Formula	Symmetry	System	Functional	Mean distance from S to 3 C neighbours (for the defect's S, 96-site cell, one k-point) [Å]	Net spin moment [μB]
4H-SiC	P6<sub>3</sub>mc	S on the Si site, 4H polytype, charge -1, Cs symmetry	r2SCAN meta-GGA	1.910	1